First-principles data

Calculations on a surface In atom (bonded to 3 P, and to O of the adsorbate; 0.2 Å below the adsorbate-free surface's top heavy atom) beside the adsorbed product of the step MeOH → OMe* + H* (MeOH dissociates at a bond to H) on bare (110) face of InP (surface coverage 0.68 nm⁻²) with r2SCAN ΔSCF on r2SCAN+rVV10 geometries (remark: its lab check passed, but had no case like this; the product may have lower forms) yield a ΔBE(In 3d5/2) vs. the substrate peak of -0.33 eV, an initial-state term of ΔEB(In 3d5/2) relative to the substrate line of -0.67 eV and a final-state (screening) contribution to the In 3d5/2 binding energy shift from the substrate line of 0.34 eV.
With HSE06 ΔSCF on r2SCAN+rVV10 geometries, we obtain for a surface In atom (bonded to 5 O, and to N of the adsorbate; 1.2 Å below the adsorbate-free surface's top heavy atom) beside intact adsorbed SiMe3(NMe2) on bare bixbyite In2O3(111) (coverage 0.56 per nm²) (remark: its lab check passed, but had no case like this) a ΔBE(In 3d5/2) vs. the substrate peak of 0.14 eV.
With PBEsol ΔSCF on r2SCAN+rVV10 geometries, we obtain for an In atom (in C2H6In; bonded to 2 C, and to O of the surface) of reacted InMe3 (split into C2H6In (on O) and C2H6 (with CH3 from the slab, with no bond to the surface)) on (101)-oriented α-cristobalite SiO2 with 4.9 × 10¹⁴ surface OCH3 groups/cm² (surface coverage 0.61 nm⁻²) (remark: not checked against measurements; other products may be lower) a binding-energy shift ΔEB of the In 3d5/2 peak from In with 3 C neighbours in trimethylindium vapour of -0.98 eV.